DFT results

Li7CuO5(O2)3 (Cm); GGA-PBE; net magnetic moment: 0.0 μB per atom
PbGeTeO6 (P312); r2SCANh; volume: 14 Å³ per atom